Computed values

compound & space group & theory & limiting solar efficiency of a film 100 nm thick [%] \\
\hline
SmCuO3 & Pnma & an independent-particle absorption spectrum (r²SCAN+U) & 9.1 \\